compound & space group & system & theory & result & experiment \\
\hline
Co6Al5Ga3 & Pm & Pm order with 50% unlike pairs & r2SCAN meta-GGA & ρ$_{calc}$ 6.529 g cm⁻³; avg. NN distance r$_{NN}$ 2.405 Å; unit-cell edge length a 6.816 Å; unit-cell edge length b 3.996 Å; c 6.925 Å; angle β between the conventional lattice vectors a and c 109.8 deg & - \\
Ca$_4$Rh$_2$Au$_2$CN & I4/mmm & - & r2SCAN meta-GGA & ρ$_{calc}$ 6.765 g cm⁻³; avg. NN distance r$_{NN}$ 2.364 Å; unit-cell edge length a 7.115 Å; c 7.624 Å; average Ca-site bond length (2 nearest neighbors) 2.515 Å & - \\
CsAuTe & Cmcm & - & HSE06 hybrid DFT & ρ$_{calc}$ 5.668 g cm⁻³; avg. NN distance r$_{NN}$ 2.971 Å; unit-cell edge length a 7.734 Å; unit-cell edge length b 8.963 Å; c 7.733 Å; average Te-site bond length (2 nearest neighbors) 2.594 Å & - \\
B20 CrSi & - & -1.5% uniaxial strain along [110] & r2SCAN meta-GGA & ρ$_{calc}$ 5.660 g cm⁻³; avg. NN distance r$_{NN}$ 2.279 Å; shortest Cr–neighbor distance in the first coordination shell 2.270 Å; longest center-to-vertex distance in the Cr coordination polyhedron 2.813 Å; mean ε$_{trans}$ 0.384 % & unstrained CrSi (cubic, P213): density = 5.43 g/cm³ (theoretical density) \\
Sr$_2$FeO$_3$H & Immm & - & r2SCAN meta-GGA & ρ$_{calc}$ 5.167 g cm⁻³; avg. NN distance r$_{NN}$ 2.084 Å; unit-cell edge length a 3.657 Å; unit-cell edge length b 3.878 Å; c 12.70 Å; average Fe-site bond length (6 nearest neighbors) 1.922 Å & - \\
Bi$_2$PbO$_5$ & Cmc2$_1$ & - & r2SCAN meta-GGA & ρ$_{calc}$ 9.402 g cm⁻³; avg. NN distance r$_{NN}$ 2.128 Å; unit-cell edge length a 17.14 Å; unit-cell edge length b 5.421 Å; c 5.360 Å; average Pb-site bond length (4 nearest neighbors) 2.093 Å & - \\
LuCo2In & Pmma & - & r2SCAN meta-GGA & ρ$_{calc}$ 9.705 g cm⁻³; avg. NN distance r$_{NN}$ 2.569 Å; unit-cell edge length a 4.918 Å; unit-cell edge length b 3.974 Å; c 7.137 Å; average Lu-site bond length (13 nearest neighbors) 3.079 Å & - \\
Mg$_2$GeSe$_4$ & Fd$\bar{3}$m & - & r2SCAN meta-GGA & ρ$_{calc}$ 4.510 g cm⁻³; avg. NN distance r$_{NN}$ 2.490 Å; unit-cell edge length a 10.88 Å; mean radius of the first coordination shell around the selenium site 2.410 Å & - \\
BaLa$_2$Pt & R$\bar{3}$m & - & DFT (PBEsol) & ρ$_{calc}$ 6.554 g cm⁻³; avg. NN distance r$_{NN}$ 3.226 Å; unit-cell edge length a 4.226 Å; c 29.98 Å; average Pt-site bond length (6 nearest neighbors) 2.895 Å & - \\
ordered Mo$_{0.5}$W$_{0.5}$FeAs$_2$ & Pm & - & r2SCAN meta-GGA & ρ$_{calc}$ 9.238 g cm⁻³; avg. NN distance r$_{NN}$ 2.465 Å; unit-cell edge length a 5.916 Å; unit-cell edge length b 3.347 Å; c 6.273 Å; angle β between the conventional lattice vectors a and c 90.06 deg & - \\
MgIn$_2$HfN$_4$ & P2/m & - & r2SCAN meta-GGA & ρ$_{calc}$ 8.557 g cm⁻³; avg. NN distance r$_{NN}$ 2.229 Å; unit-cell edge length a 5.530 Å; unit-cell edge length b 3.256 Å; c 5.554 Å; angle β between the conventional lattice vectors a and c 108.6 deg & - \\
TiTa$_2$MoO$_6$ & R3 & - & DFT (PBEsol) & ρ$_{calc}$ 9.122 g cm⁻³; avg. NN distance r$_{NN}$ 2.039 Å; unit-cell edge length a 4.893 Å; c 15.85 Å; average Ta-site bond length (6 nearest neighbors) 2.088 Å & - \\
HfScAl & P6$_3$/mmc & - & r2SCAN meta-GGA & ρ$_{calc}$ 6.815 g cm⁻³; avg. NN distance r$_{NN}$ 2.865 Å; unit-cell edge length a 4.853 Å; c 5.983 Å; average Sc-site bond length (14 nearest neighbors) 3.150 Å & - \\
Cs$_2$Ag$_2$ZrSe$_4$ & P1 & - & r2SCAN meta-GGA & ρ$_{calc}$ 4.874 g cm⁻³; avg. NN distance r$_{NN}$ 2.789 Å; unit-cell edge length a 7.890 Å; unit-cell edge length b 8.762 Å; c 9.747 Å & - \\
SrLi4P2 & Cmmm & - & r2SCAN+D3(BJ) & ρ$_{calc}$ 2.272 g cm⁻³; avg. NN distance r$_{NN}$ 2.550 Å; unit-cell edge length a 4.173 Å; c 4.178 Å; average Sr-site bond length (16 nearest neighbors) 3.230 Å & - \\
cubic BAs & F$\bar{4}$3m & - & r2SCAN meta-GGA & ρ$_{calc}$ 5.192 g cm⁻³; avg. NN distance r$_{NN}$ 2.073 Å; unit-cell edge length a 4.787 Å; average As-site bond length (4 nearest neighbors) 2.073 Å & density = 5.22 g/cm³ (zincblende, 300 K), a = 4.776 Å (zincblende, 298 K) \\